{"formula": "reaction Rh(C2H4)2(acac)* + O* → Rh(CH3C(O)CHC(CH2)O)(C2H4)2* + OH* on Rh(211)", "case": "acac: acetylacetonate", "xc": "rev-vdW-DF2", "stretched C-H bond length in the TS geometry (bond breaking) [Å]": 1.41, "forming H-O bond distance at the TS [Å]": 1.26, "modulus of the imaginary harmonic frequency of the transition structure on a rigid slab [cm^-1]": 1580, "net charge on the adsorbate at the saddle point (Bader partitioning) [e]": -0.93, "ΔZPE‡ (forward) [eV]": -0.14}
{"formula": "a free-standing (100) film of 6 cation layers cut from monoclinic (P21/c) HfO2", "case": "with 4 H2O taken up on each face per 27 Å² cell", "xc": "one-shot HSE06 on r²SCAN+rVV10 orbitals and geometries", "remark": "the same calculation in r2SCAN+rVV10 missed its lab check", "E_surf (mean of both faces, relative to the crystal and free H2O at 0 K) [J/m2]": -0.61, "[E(slab + n H₂O) − E(bare slab) − n E(H₂O)]/n [eV]": -1.033}
{"formula": "nitrogen incorporated in place of oxygen in an amorphous oxide of In, Ga and Zn in the atomic ratio 2:1:3", "case": "at an O position whose bonds measured 1.98 and 2.02 Å to Zn and 2.07 and 2.23 Å to In before the defect was created", "xc": "r2SCAN", "remark": "a learned potential made the glass; not checked against measurements, and a related check on crystals missed; a single hole may be bound too weakly; one site in one model", "(0/1+) CTL below the CBM [eV]": 0.97, "(1-/0) CTL below the CBM [eV]": 0.54, "(0/1+) CTL above the VBM [eV]": 0.14, "(1-/0) CTL above the VBM [eV]": 0.56}
{"formula": "RhTaTe₄", "sg": "Pmn2₁", "case": "r²SCAN geometry, a < b < c setting", "xc": "HSE06 + Boltzmann transport with a constant mean free path", "remark": "the same calculation in r2SCAN missed its lab check; without dispersion, so weakly bound layers or chains may lie too far apart; its Fermi surface is small, so slight doping could change this greatly; this method found a gap on its coarse mesh, which may be false; so anisotropic that a polycrystal's value can lie far from the mean", "apparent carrier density 1/(e·abs(⟨RH⟩)) at 295 K [×10²² cm⁻³]": 0.0322, "carrier Hall mobility normalised to a mean free path of 1 nm at 295 K [cm² V⁻¹ s⁻¹]": 5.99}
{"formula": "adsorbed H₂ on Mo(110) with preadsorbed C₆H₆ at 2.3 per nm²", "case": "simulation cell of 1.75 nm² in the surface plane", "xc": "RPBE//rev-vdW-DF2", "remark": "the same calculation in rev-vdW-DF2 missed its lab check on clean surfaces; it may split as it lands; the clean surface's cell may differ in width", "change in adsorption energy relative to the clean surface (positive = weaker binding) [eV]": 0.05}
{"formula": "sapphire (Al₂O₃)", "case": "substitutional C impurity at the O site paired with a substitutional Ga impurity at the Al site, charge -2, atom: C with 1 Ga at 1.86 Å and 4 Al at 1.88 to 2.01 Å, part of the defect", "xc": "r²SCAN ΔSCF", "remark": "such values missed their lab check", "C 1s BE shift due to initial-state effects, relative to the C-on-Al defect at q = +1 [eV]": -11.61}
{"formula": "monoclinic (P21/c) HfO2 with Sc on 6.25% of the cation sites and compensating vacancies on 1.56% of the O sites", "case": "clamped to the polar phase's (001) plane at +3% biaxial strain, in its own lowest orientation, one quasi-random Hf30Sc2O63 cell", "xc": "LDA", "remark": "not checked against measurements", "shortest pseudocubic lattice parameter [Å]": 5.033, "middle pseudocubic lattice parameter [Å]": 5.126, "longest cell edge in the pseudocubic setting [Å]": 5.329}
{"formula": "bare TiN(100) surface", "case": "reaction toluidine → C7H8N* + H* (by N-H scission, with the H going to the surface's N; toluidine = p-toluidine), lateral cell area: 1.16 nm²", "xc": "RPBE//r²SCAN+rVV10", "remark": "not checked against measurements", "ΔE_rxn (separated reactants → adsorbed products) [eV]": 1.13}
{"formula": "the gas-phase dissociation RhMeF2⁺ → RhF2 + CH3⁺", "xc": "ωB97M-V//ωB97X-D3(BJ)", "remark": "not checked against measurements", "0 K dissociation energy [eV]": 1.45}
{"formula": "sinoite (Si₂ON₂)", "case": "substitutional Pd impurity at the Si site", "xc": "DD-RSH-CAM", "nearest-neighbour distance dNN of Pd (neighbour: O), charge +2 [Å]": 1.86, "off-centre displacement of the Pd atom at charge +2 [Å]": 0.48, "nearest-neighbour distance dNN of Pd (neighbour: O), charge +1 [Å]": 1.87, "off-centre displacement of the Pd atom at charge +1 [Å]": 0.34, "nearest-neighbour distance dNN of Pd (neighbour: O), charge 0 [Å]": 1.91, "off-centre displacement of the Pd atom at charge 0 [Å]": 0.34}
{"formula": "wurtzite GaN", "case": "Ir interstitial, most stable geometry for each charge state", "xc": "HSE06", "remark": "not checked against measurements", "minimum eigenvalue of the elastic dipole tensor P(q = +1), electron chemical potential at the VBM (positive for a defect that expands the host) [eV]": 24.7, "intermediate principal value of the elastic dipole tensor (positive = expansive) for charge state +1, Fermi level at the VBM [eV]": 25.8, "most positive principal value of the elastic dipole tensor for charge state +1, Fermi level pinned at the VBM (positive for an expansive defect) [eV]": 32.0}
{"formula": "Al", "sg": "Fm3̄m", "case": "cadmium on an aluminum site at a coherent twin boundary (CTB) on (111), vs. its position in the bulk host", "xc": "r²SCAN (VASP)", "remark": "not checked against measurements", "relative energy of the site with local hexagonal stacking at a distance of 0.0 Å from the middle of the fault [eV]": -0.027, "site energy ΔE in a cubic (ABC) stacking environment, 2.3 Å from the central plane of the planar defect [eV]": 0.011, "site energy ΔE in a cubic (ABC) stacking environment, 4.6 Å from the central plane of the planar defect [eV]": -0.005, "site energy ΔE in a cubic (ABC) stacking environment, 6.9 Å from the central plane of the planar defect [eV]": -0.004}
{"formula": "bare tungsten(110)", "case": "reaction CH3S* → CH3* + S* at a full inhibitor layer of methanethiol (bound by MeSH → CH3S* + ½ H2; 8.1 per nm²), lateral cell area: 1.48 nm²", "xc": "transition-state theory on rev-vdW-DF2//r²SCAN+rVV10", "remark": "r2SCAN+rVV10 missed its lab check on layers' densities and losses; a higher saddle may lie on the way; other bonds change too; the product can fall back, so it assumes a further step that takes 1 s; the products may lie far above their lowest places", "base-10 logarithm of the per-site net rate in s⁻¹ at 150 °C, assuming no competing reactions": -2.2, "base-10 logarithm of the per-site net rate in s⁻¹ at 250 °C, assuming no competing reactions": -1.8, "base-10 logarithm of the per-site net rate in s⁻¹ at 350 °C, assuming no competing reactions": -1.5, "base-10 logarithm of the per-site net rate in s⁻¹ at 450 °C, assuming no competing reactions": -1.3}
{"formula": "V_O in amorphous In-Ga-O (In:Ga = 3:1 at. ratio)", "case": "N = 180 atoms, sample 8", "xc": "HSE06 (relaxed in HSE06) + transition-state theory with r²SCAN prefactors", "remark": "a learned potential made the glass; not checked against measurements; the highest saddle's energy is only estimated; corrected for the glass's own relaxation", "common logarithm of the defect's diffusion coefficient in cm² s⁻¹, charge state +2, 100 °C": -21.3, "common logarithm of the defect's diffusion coefficient in cm² s⁻¹, charge state +2, 200 °C": -16.7, "common logarithm of the defect's diffusion coefficient in cm² s⁻¹, charge state +2, 300 °C": -13.7, "common logarithm of the defect's diffusion coefficient in cm² s⁻¹, charge state +2, 400 °C": -11.6}
{"formula": "glassy InGaZnO₄", "case": "Zn atom (bonded to 5 O; to 4 O without the defect; 2.58 Å from the defect) at interstitial H (charge -1; as a hydroxyl; nearest metals Ga at 2.4 Å, Ga at 2.4 Å, Zn at 2.6 Å, Zn at 3.1 Å and Zn at 3.1 Å)", "xc": "HSE06 on r²SCAN geometries", "remark": "such values missed their lab check; a learned potential made the glass; metals trap two of the electrons, and in HSE06 such forms are almost never as stable as charge +1; includes a lasting rearrangement of the glass", "⁶⁷Zn C_Q [MHz]": 12.7}
{"formula": "one H atom captured in an O vacancy in a-InGaZnO_x (In:Ga:Zn = 1:4:1)", "case": "defect charge -1, Ga–H bond of 1.54 Å, H to nearest O 2.31 Å", "xc": "r2SCAN", "remark": "a learned potential made the glass; this method's wavenumbers just missed their lab check", "frequency of the highest harmonic H mode [cm^-1]": 2032, "H Bader charge [e]": -0.42}